Computed values

Task: estimate the optB88-vdW//r2SCAN+rVV10 result for the reaction [C5H7O2]* + HfCp2Cl2 → Cl* + [C5H7O2]Hf(C5H5)2Cl* (HfCp2Cl2 = dichlorobis(cyclopentadienyl)hafnium) at a full inhibitor layer of acetylacetone (enol) (bound by Hacac → C5H7O2* + ½ H2; 2.7 per nm²) on bare copper(111) (slab cell with a surface area of 1.48 nm²) (remark: not checked against measurements; a product has no bond to the surface, and might desorb).
Answer: reaction energy from the separated reactants to the adsorbed products -1.64 eV

Q: What does PBEsol ΔSCF on r2SCAN+rVV10 geometries give for a C atom (in C4H9AlO; bonded to H, O and 2 C) of the adsorbed product of the step O-AlMe(OiPr)* + H → O-Al(OiPr)(CH2)* + H2 (earlier: AlMe2(OiPr) monomer binds at O-H and loses Me as CH4) on α-cristobalite SiO2 (101) with silanol number α_OH = 4.9 nm⁻² (single silanols) (θ = 0.61 nm⁻²) (remark: its lab check passed, but had no case like this; the product may have lower forms)?
A: The C 1s BE (vs. E_vac of the adsorbate-free surface, one-point calibration to experiment) is 291.78 eV.

Task: estimate the r2SCAN+rVV10 result for an unsupported 6-cation-layer HfO2 (010) slab cleaved from the monoclinic P21/c phase (2 HCl adsorbed on each surface per 26 Å² cell) (remark: not checked against measurements; sensitive to the arrangement of H; the k-mesh can miss a band edge).
Answer: VBM depth below the mean vacuum level of the two faces 7.86 eV, average electron affinity (EA) of the top and bottom surfaces 3.86 eV and computed band gap E_g (counting any surface states) 4.00 eV

Task: estimate the HSE06-D3(BJ)//r2SCAN+rVV10 result for the etch step H2O2(g) → H2O (near the surface, with no covalent bond to it) + O (on the site's own Si and its neighbour Ge), with the surface's Si-Ge (the named bond) parted (the first reaction of H2O2 near the Si-Ge dimer bond of (*Ge)(*GeH)(*Si)SiH) on Si0.5Ge0.5(100)-(2×1) slab with every dimer atom bonded to a single H (initial bond lengths at one Si site: Si–H 1.49 Å, Si–Si 2.36 Å, Si–Ge 2.40 and 2.45 Å, cell area 1.22 nm²) (remark: r2SCAN+rVV10 missed its lab check on barriers; another bond may react more easily; one random arrangement of the alloy).
Answer: E_a from the adsorbed state 1.08 eV, transition-state energy vs. reactants at infinite separation 0.86 eV, reverse barrier 5.48 eV and overall barrier (largest rise from any state to a later one) 1.08 eV

Task: estimate the harmonic transition-state theory on optB88-vdW//rev-vdW-DF2 result for H2* → 2 H* on SiCl-precovered Mo(321) (5.4 SiCl/nm²) (lateral cell area: 1.11 nm²) (remark: the same calculation in rev-vdW-DF2 missed its lab check on clean surfaces' barriers; the layer is metastable).
Answer: log10 of the reactive sticking coefficient at 300 °C, neglecting site blocking by the layer -0.4

Task: estimate the DFT (r2SCAN) result for an O atom (bonded to 1 In, 2 Ga and 1 Zn; 3.24 Å from the defect) at interstitial H (charge -1; as a hydroxyl; nearest metals Ga at 2.3 Å, Ga at 2.4 Å, Ga at 2.7 Å, Zn at 2.7 Å and Zn at 2.7 Å) in a-InGaZnO4 (remark: not checked against measurements; a learned potential made the glass; the structure isn't a minimum in HSE06; it may ionize in a larger cell; metals trap two of the electrons, and in HSE06 such forms are almost never as stable as charge +1; includes a lasting rearrangement of the glass; without the cell's charged background, about 0.2 eV higher per unit of positive charge; with the core hole its sign may differ).
Answer: ΔE_B(O 1s, initial state) with respect to the pristine-film O average 0.62 eV and initial-state O 1s core-level binding energy shift relative to the same atom in the defect-free structure 0.14 eV

Task: estimate the DFT (r2SCAN) result for the hcp Ti(0001) / Al-terminated θ-CuAl2(110) junction (listed from the bottom up, matched at 3:1 surface cells, strained by up to 3%, close-packed rows parallel) (remark: an idealized interface).
Answer: interlayer separation at the Ti/CuAl2 interface, Ti underneath 2.06 Å, shortest cross-interface Ti-Al distance, bottom Ti to top CuAl2 2.68 Å and shortest cross-interface Ti-Cu distance, bottom Ti to top CuAl2 2.78 Å

Q: What does LC-ωPBE-D3(BJ)/SMD//B3LYP-D4 with no outer waters give for the aqueous conversion of [Ni(OH)3(H2O)3] (octahedral, doublet) to [Ni(OH)3(H2O)2] (trigonal bipyramidal, quartet) (balanced by liquid water) (remark: not checked against measurements)?
A: The ΔG⦵ at 25 °C is 1.0 kJ/mol.

Task: estimate the ωB97X-D3(BJ) result for gaseous GeCl2(NCMe)⁻ (doublet, in loosely held pieces, anion of: (acetonitrile)dichlorogermanium).
Answer: shortest Ge–Cl interatomic distance 2.316 Å and Ge-N internuclear distance 6.356 Å

Q: What does PBEsol ΔSCF on r2SCAN+rVV10 geometries give for a Cl atom (bonded to Al of the surface) of reacted BCl3 (split into BCl2 (on O) and Cl (on Al)) on amorphous Al2O3 with 7.2 F per nm² (coverage 0.90 per nm²) (remark: its lab check passed, but had no case like this; one small patch, and a learned potential made the glass; the surface is metastable, as it has a lower form; other products may be lower)?
A: The Cl 2p3/2 BE (vs. E_vac of the adsorbate-free surface, one-point calibration to experiment) is 205.35 eV.

Q: What does DFT (LDA) give for Lu-doped wurtzite AlN with Lu on 33.3% of cation sites (zero stress, single Al32Lu16N48 SQS, monodomain state) (remark: not checked against measurements)?
A: The C11 is 283 GPa, the C12 is 145 GPa, the C13 is 134 GPa, the C33 is 217 GPa and the C44 is 87 GPa.

Task: estimate the r2SCAN-D4//ωB97X-D3(BJ) result for the dimer-to-monomer reaction (AlF3)2 → AlF3 + AlF3 in the vapor phase (remark: not checked against measurements).
Answer: ΔE_diss(0 K) 2.17 eV

Task: estimate the HISS + transition-state theory with r2SCAN prefactors result for an interstitial H2 molecule in 1:2:1 amorphous In-Ga-Zn oxide (ratio In:Ga:Zn) (averaged over void-adjacent sites) (remark: a learned potential made the glass; not checked against measurements).
Answer: log10 rate of the lowest-barrier H2 diffusion hop, in s⁻¹, charge state 0, T = 100 °C -1.2, log10 rate of the lowest-barrier H2 diffusion hop, in s⁻¹, charge state 0, T = 250 °C 2.7 and log10 rate of the lowest-barrier H2 diffusion hop, in s⁻¹, charge state 0, T = 400 °C 4.8

Q: What does CCSD(T)//PBE0-D3(BJ) give for the gas-phase reaction [GaH2(OtBu)]2 → 2 GaH2(OtBu) (remark: not checked against measurements)?
A: The 298 K dissociation enthalpy is 203.5 kJ/mol.

Task: estimate the r2SCAN+rVV10 result for the reaction acetone → C3H5O* + H* (by C-H scission, with the H going to the surface's N) on bare TiN(100) slab (slab cell with a surface area of 1.16 nm²) (remark: not checked against measurements).
Answer: annealed-surface reaction energy, separated reactants to adsorbed products -0.81 eV

Q: What does DFT (r2SCAN) give for an O atom (bonded to 3 In and 1 Zn; 3.12 Å from the defect) at an O vacancy holding one H (charge +1; as H on metal; the missing O was bonded to 3 In and 1 Zn; nearest metals Zn at 1.9 Å, In at 2.1 Å, In at 2.5 Å, In at 2.6 Å and Zn at 3.5 Å) in amorphous InGaZnO_x (In/Ga/Zn molar ratio 2/1/1) (remark: such values missed their lab check; a learned potential made the glass)?
A: The C_Q(¹⁷O) is 1.66 MHz and the EFG asymmetry parameter η is 0.83.

Task: estimate the PBE0-D3(BJ)//ωB97X-D3(BJ) result for the gas-phase reaction Rh(CH2CHCH2)(CO)2 + HCl → RhCl(CO)2 + CH3CHCH2 (remark: the same calculation in ωB97M-V missed its lab check on activation energies; a lower saddle may exist).
Answer: enthalpy barrier at 298 K with respect to the free reactants on the singlet potential energy surface 55.9 kJ/mol

Q: What does harmonic transition-state theory on r2SCAN+rVV10//rev-vdW-DF2 give for bond scission in adsorbed SiClI2 yielding SiI2* + Cl* on the Si/Ti-terminated (131) plane of the C54 polymorph of TiSi2 (Miller indices for a < b < c) (remark: the same calculation in rev-vdW-DF2 missed its lab check on barriers; no saddle, and the path may rise further)?
A: The log10(k_f/s⁻¹) at 200 °C is 11.2, the log10(k_f/s⁻¹) at 300 °C is 11.4, the log10(k_f/s⁻¹) at 400 °C is 11.5 and the 300 °C reverse rate constant per site at unit coverages, log10(k/s⁻¹) is 7.5.

Q: What does ωB97M-V/SMD//B3LYP-D4 give for the wet-etch step in which aqueous OH⁻ cleaves the Ge-H bond of the Ge cluster model Ge(GeH3)2(OH)-H (microsolvated by 3 extra waters, 1 mol/L etchant, associative route) (remark: this method missed its lab check; rough, as its top isn't a saddle; ωB97M-V's barriers for Ge and SiGe are far above those from measured etch rates)?
A: The gas-phase ΔE_el part of the activation Gibbs energy at 25 °C is -11.5 kJ/mol, the continuum solvation contribution to ΔG‡ at 25 °C is 48.1 kJ/mol, the zero-point vibrational energy (ZPVE) contribution to the Gibbs energy of activation at 25 °C is 4.2 kJ/mol, the finite-temperature enthalpy correction to the Gibbs free energy barrier (without ZPVE) at 25 °C is -2.9 kJ/mol and the entropic contribution (−TΔS‡) to the Gibbs free energy of activation at 25 °C is 60.5 kJ/mol.

Task: estimate the r2SCAN+rVV10//rev-vdW-DF2 result for CH2C* ⟶ CHC* + H* at the Si-terminated (011) facet of IrSi (lattice constants b < a < c) (remark: not checked against measurements).
Answer: Δ_rE for separately adsorbed species 0.00 eV

Q: What does B3LYP-D4/C-PCM with no outer waters give for aqueous [Co(HPO4)(H2O)5]⁺ (octahedral, singlet, ligand bound by 1 phosphoryl O, protonated at phosphoryl O; ligand, in any protonation state: phosphate)?
A: The bond length from Co to the ligand's phosphoryl O is 1.871 Å, the shortest cobalt–water bond length is 1.915 Å and the max. cobalt–water bond length r(Co–O_w) is 1.953 Å.

Q: What does RPBE give for CaNiN (space group P42/mmc) (remark: not checked against measurements)?
A: The EPC constant λ is 0.0686, the transport electron-phonon coupling constant λ_tr along a is 0.0688, the transport electron-phonon coupling constant λ_tr along c is 0.0791 and the logarithmically averaged phonon energy ħω_log is 29.7 meV.

Task: estimate the transition-state theory on RPBE with PBEsol's prefactor result for a single Ru adatom on Ru(0001) with Zn in a quarter of its top layer (remark: not checked against measurements; the added element's arrangement is assumed).
Answer: adatom hop rate per path along the easy diffusion direction at 25 °C 3.9e-10 s⁻¹, adatom hop rate per path along the easy diffusion direction at 100 °C 1e-05 s⁻¹, adatom hop rate per path along the easy diffusion direction at 250 °C 1.1 s⁻¹ and adatom hop rate per path along the easy diffusion direction at 400 °C 660 s⁻¹

Q: What does r2SCAN-D4//ωB97X-D3(BJ) give for gas-phase negative ion formation via e⁻ + (COF)2 → CFCFO + O⁻ (parent molecule: oxalyl fluoride) (remark: not checked against measurements; a ground state's spin is unsure)?
A: The 0 K thermochemical threshold energy is 6.37 eV.

Q: What does r2SCAN-D4//PBE0-D3(BJ) give for the gas-phase reaction Si(CH3)3(N(C(CH3)(NCH3))(CH3)) → HMe-amd + Si(CH2)(CH3)2 (HMe-amd: N,N'-dimethylacetamidine) (remark: the same calculation in ωB97M-V missed its lab check on main-group barriers; the saddle lies below the separated products)?
A: The ΔH‡ at 298 K for one step is 257.8 kJ/mol.

Q: What does a collision-limit estimate on ωB97M(2)//PBE0-D3(BJ) give for the gas-phase reaction Cu(acnac) → Cu + acnac (acnac: 4-methylamino-3-penten-2-onato) (remark: not checked against measurements)?
A: The log10 k_∞ (s⁻¹), upper bound, 200 °C is -22.4, the log10 k_∞ (s⁻¹), upper bound, 300 °C is -15.5 and the log10 k_∞ (s⁻¹), upper bound, 400 °C is -10.6.

Task: estimate the LAK on r2SCAN geometries result for an O atom (bonded to 2 In and 2 Zn; 3.21 Å from the defect) at an O vacancy holding one H (charge +1; as H on metal; the missing O was bonded to 3 In; nearest metals In at 2.1 Å, In at 2.2 Å, In at 2.6 Å, Zn at 3.3 Å and Zn at 3.5 Å) in amorphous InGaZnO_x (In/Ga/Zn molar ratio 3/1/2) (remark: such values missed their lab check; a learned potential made the glass).
Answer: C_Q(¹⁷O) 3.82 MHz

Q: What does r2SCAN+rVV10 give for Ca-substituted polar orthorhombic HfO2 with Ca on 9.38% of cation sites and 4.69% of the O sites vacant to compensate it (mechanically free, single Hf29Ca3O61 SQS, monodomain, long axis as 1, polarization as 3, sign of P taken from the fluorite reference) (remark: not checked against measurements; the polar phase is strongly distorted; a more distorted form of the stress-free polar phase is lower)?
A: The 33 component of the piezoelectric strain tensor d is 0.6 pm/V, the 31 component of the piezoelectric strain tensor d is 8.6 pm/V, the 32 component of the piezoelectric strain tensor d is -5.7 pm/V, the 15 component of the piezoelectric strain tensor d is 11.4 pm/V, the 24 component of the piezoelectric strain tensor d is 10.6 pm/V and the effective piezoelectric coefficient d33,f of a clamped film along c is 0.68 pm/V.

Q: What does DFT (r2SCAN) give for an added Ca atom in a-AlN (q = +2 e, averaged over the simulation cells) (remark: not checked against measurements; a learned potential made the glass; a lower path may be missing)?
A: The overall barrier to travel 10 Å from the most stable position is 3.53 eV.

Q: What does r2SCAN-D4/SMD//B3LYP-D4 with 12 explicit outer waters give for the aqueous half-reaction [VO2Cl2]⁻ + H2O + e⁻ ⇌ [VOCl2(OH)2]²⁻ (remark: the method's mean absolute error on like measurements is 0.30 V)?
A: The standard electrode potential vs SHE is 0.13 V.

Task: estimate the ωB97M-V/SMD//B3LYP-D4 with no outer waters result for aqueous [Hf(C3H2O4)(H2O)6]²⁺ (square antiprismatic, singlet, ligand bound by 2 carboxyl O; ligand, in any protonation state: malonate).
Answer: smallest Wiberg index between hafnium and a coordinated carboxyl oxygen 0.60, largest hafnium–carboxyl oxygen Wiberg bond order 0.62, minimum Hf–water Wiberg bond order 0.34 and maximum Hf–OH₂ Wiberg bond index 0.41

Task: estimate the r2SCAN+rVV10 result for TiCl4 adsorbed on diamond(111), with one H on each top C atom (coverage 1.14 per nm², intact) (remark: not checked against measurements; the gap nearly closes, so it's sensitive to the cell and method).
Answer: E_ads (negative for stable adsorption) -0.42 eV